tetragonal LaVO4 (I41/amd); derived from the study of a defect (r2SCAN, against HSE06's band edges), and from the study of self-trapping (r2SCAN, with the carrier's self-interaction removed); energy change on substituting a proton for a hole: -1.77 eV